Computed values

ZnMgPtSb (F-43m) by HSE06 hybrid DFT (remark: without LO-TO splitting) -> highest-frequency Γ mode without LO–TO splitting 207 cm-1
TaNbCo4Al6 (I4/mmm), same cell size and shape as TaNbRh4Al6 by r2SCAN meta-GGA (remark: without LO-TO splitting) -> highest-frequency Γ mode without LO–TO splitting 350 cm-1